Computed values

Formula & Case & Theory & Remark & Result \\
\hline
an isolated pair of neutral Ga and As atoms & lowest electronic state found, spin-unrestricted & scalar-relativistic ωB97M-V & unlike r2SCAN's & N↑ − N↓ at 0.5 Å separation 0.00 \\
an isolated pair of neutral P and Fe atoms & lowest electronic state found, spin-unrestricted & scalar-relativistic Hartree-Fock & unlike r2SCAN's & N↑ − N↓ at 1.5 Å separation 5; N↑ − N↓ at 1.6 Å separation 3; N↑ − N↓ at 1.8 Å separation 3; N↑ − N↓ at 2 Å separation 3 \\